{"compound": "TiSnS3Se", "space_group": "#8", "system": "isolated sheet, 2L", "method": "HISS", "remark": "doubtful", "electron affinity χ [eV]": 6.40}
{"compound": "Rh3P2", "space_group": "#21", "system": "bismuth-on-phosphorus substitution, substitution level 1/12", "method": "DFT-HSE06", "D(E) averaged from about 0.4 eV below to about 0.4 eV above E_F [states/eV per atom]": 0.270}
{"compound": "La8P3NTe4", "space_group": "R-3m", "system": "neutral La vacancy (next to 3 P and 3 Te), 32-atom cell, from the pure elements", "method": "DFT-PBEsol", "formation energy [eV]": 4.01}
{"compound": "SnPtSe4", "space_group": "P-3m1", "system": "W substituting for Sn, 1 in 4", "method": "rev-vdW-DF2", "substitutional energy [eV]": 0.27}
{"compound": "Ge10Si3C3", "space_group": "P3m1", "method": "DFT-r2SCAN", "lattice parameter a [Å]": 3.682, "unit cell dimension c [Å]": 24.54}
{"compound": "Ba2Se3", "space_group": "#109", "method": "mBEEF", "calculated E_g (direct) [eV]": 1.360}
{"compound": "Bi2S3", "space_group": "#2", "system": "magnesium-on-bismuth substitution (site 2 of 3), substitution level 1/12", "method": "DFT-r2SCAN", "lattice parameter a [Å]": 4.002, "b-axis length [Å]": 8.971, "unit cell dimension c [Å]": 11.16, "⟨d_NN⟩ (dopant site, 6-fold coordination) [Å]": 2.694, "change in average atomic volume [%]": -2.473}
{"compound": "Li2PbSnS2Se2", "space_group": "#5", "system": "arsenic-on-sulfur substitution, substitution level 1/8", "method": "MS0", "total spin moment m_s of the cell [μB]": 0.999, "largest single-site spin moment (m_max) [μB]": 0.289}
{"compound": "Ca8Pd3Au3Zn2", "space_group": "#42", "method": "r²SCAN+rVV10", "D(E) averaged from about 0.4 eV below to about 0.4 eV above E_F [states/eV per atom]": 0.469, "enthalpy of mixing ΔH_mix from the Pmm2 end members Ca4Au3Zn and Ca4Pd3Zn [meV/atom]": -10.33}
{"compound": "Y3Rh2NiIn3", "space_group": "#157", "system": "scandium-on-yttrium substitution, substitution level 1/9", "method": "DFT-HSE06", "D(E) averaged from about 0.4 eV below to about 0.4 eV above E_F [states/eV per atom]": 0.506}
{"compound": "Na5HCl4", "space_group": "#139", "method": "WC", "remark": "without LO-TO splitting", "highest phonon wavenumber at q = 0 (without LO–TO splitting) [cm-1]": 704}
{"compound": "ZrSnSe4", "space_group": "#13", "method": "rev-vdW-DF2", "E_form [eV/atom]": -0.80}
{"compound": "TaIr3Al2", "space_group": "P4/mmm", "system": "Ni substituting for Al, 1 in 8", "method": "DFT-PBEsol", "remark": "doubtful", "total spin moment m_s of the cell [μB]": 0.996}
{"compound": "Cd3HgS2Se2", "space_group": "R3m", "system": "(11-20) surface, 8.4 Å film", "method": "PET-MAD-S 1.6+D3(BJ) (machine-learned potential)", "γ_surf [J m-2]": 0.45}
{"compound": "Sc4FeCo3", "space_group": "#139", "system": "(100) face, 8.7 Å slab", "method": "DFT-PBEsol", "D(E) averaged from about 0.2 eV below to about 0.2 eV above E_F [states/eV per atom]": 1.161, "largest single-site spin moment (m_max) [μB]": 2.019}
{"compound": "Cu2CdGeS4", "space_group": "I-42m", "system": "(100) surface, 13.6 Å film", "method": "SG4", "IP [eV]": 5.66}
{"compound": "W2IrRh", "space_group": "#123", "system": "(110) face, 5.8 Å slab", "method": "DFT-PBEsol", "D(E) averaged from about 0.2 eV below to about 0.2 eV above E_F [states/eV per atom]": 0.922}
{"compound": "Ga3AlAs2Sb2", "space_group": "#35", "system": "neutral gallium antisite on the aluminum site, calculated in a cell of 32 atoms", "method": "DD-RSH-CAM", "calculated max. energy gap near E_F [eV]": 0.767, "calculated occupied-unoccupied gap [eV]": 0.767}
{"compound": "tetragonal KNbO3", "experimental value": "a = 3.997, c = 4.063 Å (tetragonal)", "method": "DFT-PBEsol", "remark": "doubtful: a reported test of magnetic order or of stability may not show what is said of it", "lattice parameter a [Å]": 3.970, "unit cell dimension c [Å]": 4.066}
{"compound": "ZrTa2MoS8", "space_group": "#25", "method": "rVV10", "D(E) averaged from about 0.4 eV below to about 0.4 eV above E_F [states/eV per atom]": 0.484, "electron spin polarization in an energy window around E_F [%]": 11.23, "largest single-site spin moment (m_max) [μB]": 0.302}
{"compound": "KCuTe", "space_group": "#194", "method": "DFT-PBEsol", "calculated max. energy gap near E_F [eV]": 0.655, "calculated occupied-unoccupied gap [eV]": 0.655}
{"compound": "Cr2SbTe6", "space_group": "#162", "system": "(11-20) face, 3.5 Å slab", "method": "DFT-PBEsol", "remark": "not the ground state; doubtful", "electron spin polarization in an energy window around E_F [%]": 55.80}
{"compound": "Pd2Au2Al", "space_group": "#139", "method": "DFT-HSE06", "D(E) averaged from about 0.2 eV below to about 0.2 eV above E_F [states/eV per atom]": 0.261}
{"compound": "CaLaAuZn", "space_group": "#216", "method": "DFT-PBEsol", "c44 [GPa]": 28.25, "Poisson's ratio (Hill)": 0.314, "longitudinal sound velocity v_l (polycrystalline) [km s⁻¹]": 3.484, "transverse acoustic velocity v_T in polycrystalline form [km s⁻¹]": 1.813, "Debye temperature Θ_D from the average sound velocity [K]": 208.5}
{"compound": "La2Rh2In", "space_group": "P4/mbm", "system": "(100) surface, 7.6 Å film", "method": "HSE12", "calculated energy band gap [eV]": 0.00}
{"compound": "Ba4SrIn6", "space_group": "#187", "system": "neutral missing indium atom (10-fold site), calculated in a cell of 33 atoms", "method": "DFT-PBEsol", "D(E) averaged from about 0.4 eV below to about 0.4 eV above E_F [states/eV per atom]": 0.714}
{"compound": "WAlO4", "space_group": "#47", "method": "MGGAC", "calculated energy band gap [eV]": 0.00}
{"compound": "CaFeTeO6", "space_group": "#149", "system": "neutral interstitial oxygen, calculated in a cell of 27 atoms", "method": "DFT-HSE06", "calculated occupied-unoccupied gap [eV]": 1.208, "total spin moment m_s of the cell [μB]": 8, "largest single-site spin moment (m_max) [μB]": 1.881}
{"compound": "SrCoNiP2", "space_group": "#119", "method": "DFT-r2SCAN", "D(E) averaged from about 0.4 eV below to about 0.4 eV above E_F [states/eV per atom]": 0.527, "electron spin polarization in an energy window around E_F [%]": -1.37, "largest single-site spin moment (m_max) [μB]": 1.105}
{"compound": "Sc3Ru2Ni", "space_group": "#123", "method": "WC", "remark": "doubtful: it includes the strain energy of another functional's geometry", "E_form [eV/atom]": -0.58}
{"compound": "ScZr4Se8", "space_group": "#166", "system": "neutral carbon interstitial defect, vs. pure elements, 26 atoms/cell", "method": "DFT-PBEsol", "formation energy [eV]": 2.45}
{"compound": "Ba2SrIn", "space_group": "P4mm", "system": "neutral Ba-on-In antisite, 32-atom cell, from the pure elements", "method": "DFT-PBEsol", "formation energy [eV]": 1.23}